Simulation summary

Compound & Symmetry & Case & Method & Lowest zone-centre optic mode frequency (negative when imaginary) [cm-1] \\
\hline
Al$_{2}$NP & P3m1 & - & PBE & 81.68 \\
niobium arsenide & I4$_{1}$md & uniaxially strained by +1.5% along [100] & PET-OMat-S+D3(BJ) (machine-learned potential) & 148.9 \\